BaCaTiNbO6 (#47) by GGA-PBEsol (remark: doubtful: the cell and its end members may not have kept one structure) => energy of mixing from Ba2TiNbO6 and Ca2TiNbO6 in the P4/mmm structure 6.455 meV/atom